When a Zn atom (bonded to 4 O at 1.89 to 2.02 Å) in amorphous InGaZnO4 of low density (5.53 g/cm³) (defect-free, quenched sample 8) is calculated with r²SCAN (remark: such values missed their lab check; a learned potential made the glass), the ⁶⁷Zn quadrupolar coupling constant C_Q is -20.8 MHz and the asymmetry parameter η of the electric field gradient tensor is 0.43.